Calculated properties

Q: What does r2SCAN+rVV10 give for In(TeO3)Cl (P2_1/c)?
A: The mass-specific isochoric heat capacity at 298 K is 0.374 kJ/(kg K).

Q: What does r2SCAN give for La3ScO6 (Cmc2_1)?
A: The mass-specific isochoric heat capacity at 298 K is 0.373 kJ/(kg K).